Simulation summary

Crystal  Case  Theory  Remark  Result
interstitial H near the interface of SiO2 on Si(001) under 1.5% biaxial tension  8.2 Å into Si from interface 1, 2 Si bonds at q = +1, 1 Si bonds at q = -1  TASK  one site in one model; a metastable level in HSE06; the same calculation in HSE06 missed its lab check  thermodynamic transition level ε(+1/0) relative to the Si valence band maximum 0.50 eV; thermodynamic transition level ε(0/-1) relative to the Si valence band maximum 0.56 eV
trivalent Si center back-bonded to two Si atoms and one O atom near the Si(001)/HfSiO<sub>4</sub> interface  in the silicon, 0.7 Å away from interface 1 with HfSiO<sub>4</sub>, top (001) face  TASK  one site in one model; the same calculation in HSE06 failed its lab check  thermodynamic transition level ε(+1/0) relative to the Si valence band maximum 0.03 eV; thermodynamic transition level ε(0/-1) relative to the Si valence band maximum 0.95 eV
interstitial H near the Si(001)/Si<sub>4</sub>O<sub>5</sub>N<sub>2</sub> interface  1.3 Å into Si from interface 1, 1 Si bonds at q = +1, 1 Si bonds at q = -1  hybrid DFT (HSE06)  one site in one model; one charge is only metastable; includes a wider rearrangement of the stack; a lower state of another sort isn't counted; not converged with the cell's size; its depth differs with its charge; this method missed its lab check  thermodynamic transition level ε(0/-1) relative to the Si valence band maximum -0.23 eV; E<sub>c</sub> − E(0/-1), Si 1.35 eV; thermodynamic charge-state transition energy (0/-1) measured from the valence band top of amorphous Si<sub>4</sub>O<sub>5</sub>N<sub>2</sub> 2.27 eV; energy from the 0/-1 transition level up to the amorphous Si<sub>4</sub>O<sub>5</sub>N<sub>2</sub> CBM 3.73 eV